Within HSE06, orthorhombic LiNi3O4 (space group No. 65) is found to have a calculated Eg of 1.64 eV.
orthorhombic RaHgSe2 (space group No. 38) was studied in HSE06, where its calculated Eg equals 1.93 eV.
Within r²SCAN, rhombohedral Cs3FeS3 (space group No. 160) is found to have a calculated Eg of 0.78 eV.
orthorhombic Cs2CuTaS4 (space group No. 70) was studied in HSEsol, where its calculated Eg equals 3.33 eV.